Simulation summary

When tetragonal Sn5C3 (I-42m) is calculated with r²SCAN, the formation energy from the elements is 0.84 eV/atom.
We ran LAK on tetragonal AgCo2Si2 (P4/mbm) (remark: doubtful: it includes the strain energy of another functional's geometry) and found that its formation energy from the elements is 0.03 eV/atom.